optB88-vdW//rev-vdW-DF2 run on HCOOH adsorbed on the (110) face of molybdenum already covered with 2.3 cyclopentadienyl ligands per square nanometer, 1.75 nm² cell (remark: the same calculation in rev-vdW-DF2 missed its lab check on clean surfaces) finished: adsorption energy E_ads (negative = bound) = -1.65 eV
PBEsol + Boltzmann transport with a constant mean free path run on YCu2Si2 in I4/mmm, r2SCAN structure (remark: the same calculation in r2SCAN missed its lab check) finished: apparent charge-carrier density from the modulus of the mean Hall constant at 295 K = 2.01 ×10²² cm⁻³, μH/λ at 295 K (mean free path λ in nm) = 1.99 cm2/V·s
transition-state theory with Eckart tunneling on r²SCAN-D4//ωB97X-D3(BJ) run on gas-phase silylation Ti(N(CH3)2)2Cl2 + SiH4 → Ti(N(CH3)2)2(SiH3)Cl + HCl (remark: not checked against measurements) finished: common logarithm of the high-pressure limiting rate coefficient in cm³ molecule⁻¹ s⁻¹ at 100 °C = -39.3, common logarithm of the high-pressure limiting rate coefficient in cm³ molecule⁻¹ s⁻¹ at 200 °C = -33.9, common logarithm of the high-pressure limiting rate coefficient in cm³ molecule⁻¹ s⁻¹ at 300 °C = -30.2, common logarithm of the high-pressure limiting rate coefficient in cm³ molecule⁻¹ s⁻¹ at 400 °C = -27.7
rev-vdW-DF2 run on NH on N/Ti-terminated TiN(100) finished: d(N_ads–Ti_surf), shortest = 1.72 Å, d_N–H of the adsorbed species = 1.02 Å
HSE06 on r²SCAN geometries run on amorphous In-Zn oxide (In:Zn = 1:5), O atom (neighbours Zn at 1.89 Å (which has 4 O), Zn at 1.93 Å (4 O), In at 2.09 Å (5 O); 3.3 Å from the defect) at an O vacancy (charge +1; the missing O was bonded to 3 In; nearest metals In at 2.0 Å, In at 2.0 Å, In at 2.2 Å, Zn at 3.2 Å and Zn at 3.2 Å) (remark: not checked against measurements; a learned potential made the glass; it may ionize in a larger cell; this form is never the stable one in HSE06) finished: isotropic ¹⁷O hyperfine constant a_iso = -35.3 MHz, ¹⁷O hyperfine coupling Axx (smallest-magnitude principal value) = -23.2 MHz, principal ¹⁷O HFCC (middle in magnitude) = -24.0 MHz, principal value of A(¹⁷O) with the largest magnitude = -58.7 MHz
HSE06+D3(BJ)//r²SCAN+rVV10 run on 2-atom Rh cluster on chlorinated monoclinic HfO2(-111), with 2.3 terminal Cl and 6.9 bridging Cl per nm², lowest form found, including any reaction with the surface (remark: the same calculation in r2SCAN+rVV10 missed its lab check; an atom lies within the surface; it reacts with the surface, and a lower structure may well be missing) finished: binding energy per atom relative to free atoms (positive = bound) = 3.37 eV
r²SCAN with a full core hole run on amorphous InGaZnO_x (In/Ga/Zn molar ratio 5/1/6), O atom (of a hydroxyl; neighbours In at 2.15 Å (which has 6 O), In at 2.19 Å (6 O), In at 2.37 Å (5 O); H at 0.971 Å; 0.97 Å from the defect) at interstitial H (charge +1; as a hydroxyl; nearest metals In at 2.6 Å, In at 2.6 Å, In at 2.7 Å, In at 2.8 Å and Zn at 3.5 Å), 1 eV broadening, energy scale calibrated to ZnO's measured peak (remark: not checked against measurements; a learned potential made the glass; includes a lasting rearrangement of the glass) finished: O K-edge XAS peak cross-section (1st of 3 peaks) = 1.13 Mb, peak absorption cross section at the oxygen K edge (2nd peak out of 3) = 0.93 Mb, absolute height of the 3rd of 3 oxygen K-edge absorption peaks = 0.54 Mb
RPBE on rescaled r²SCAN geometries run on hexagonal TaN in P-62m, F bound to the N vacancy, F next to 5 Ta, including the vacancy's formation, F taken from F2 gas, removed N referred to the pure element (remark: not checked against measurements) finished: solution energy without ZPE correction = 2.25 eV, solution energy E_sol with r²SCAN ZPE = 2.27 eV
HSE06 run on sapphire (Al2O3), tin-on-aluminum substitution, in its lowest form at each charge (remark: not checked against measurements) finished: lowest diagonal component of the elastic dipole tensor in its principal axes, for charge state +1 and a Fermi level at the valence band edge (positive if it swells the crystal) = 12.4 eV, middle of the three eigenvalues of the elastic dipole P, charge state q = +1, Fermi level pinned at the VBM, P > 0 for expansion = 12.4 eV, maximum principal elastic dipole, charge +1, EF − E_VBM = 0 (positive for expansion) = 18.3 eV
PBEsol on HSE06 geometries run on wurtzite AlN in P63mc, chlorine-on-nitrogen substitution, charge +1, spin 1/2, about Cs symmetry finished: total spin population on the Al atoms = 0.62 electrons, total spin population on the Cl atoms = 0.00 electrons, total spin population on the N atoms = 0.38 electrons
B3LYP-D4/C-PCM run on the first transition state in the aqueous cleavage of the Ta-O bond of TaO(OH)2-OTaO(OH)2 (a cluster model of Ta2O5) by acetic acid, 3 further explicit waters, etchant at 1 mol/L, a path on which the metal first binds the new group; at this point: Ta-O forms finished: Ta–O distance to the leaving group = 1.923 Å, magnitude of the unstable-mode frequency = 34 cm⁻¹, length of the partially formed Ta-O bond = 3.224 Å, angle between the incoming and leaving groups at the reaction center = 70 degrees
optB88-vdW on rev-vdW-DF2 geometries run on bare GaN(10-10), ordered monolayer of the thiol C18H38S (R-SH → RS* + H*, R = octadecyl, H* on a surface anion), 2.43 molecules per nm², 2 per cell (remark: this kind of calculation missed its lab check; such changes were mostly too negative) finished: work function shift ΔΦ on coating (vacuum-level step, excluding band bending) = -0.78 eV
r²SCAN run on orthorhombic NiSi in Pnma, Al solute, rich limits set by the pure elements or spontaneous vacancies, ignoring other compounds (remark: this method missed its lab check; this route is in doubt) finished: equilibrium activation energy for diffusion by the Si vacancy mechanism, relative to its most stable site (Ni-rich limit) = 2.19 eV, equilibrium activation energy for diffusion by the Si vacancy mechanism, relative to its most stable site (Si-rich limit) = 3.14 eV
r²SCAN+rVV10 run on trimethylindium on a clean iridium (111) surface, coverage 0.98 per nm², reacted: split into InCH3 (on Ir) and 2 × CH3 (on Ir), 2 In-C bonds opened finished: length of the shortest adsorbate-to-surface In-Ir bond = 2.67 Å, length of the shortest adsorbate-to-surface C-Ir bond = 2.11 Å
B3LYP-D4/C-PCM with no outer waters run on aqueous [Fe(CH2N5)(H2O)5]⁺, octahedral, quintet, ligand bound by 1 ring N; ligand, in any protonation state: 5-aminotetrazolate finished: highest normal-mode frequency (harmonic) = 3829 cm⁻¹
rev-vdW-DF2 run on the reaction SiHF* → SiH* + F* on Si-terminated C54-TiSi2(111) (remark: not checked against measurements) finished: reaction energy relative to isolated adsorbed species, without coadsorbate interactions = 0.28 eV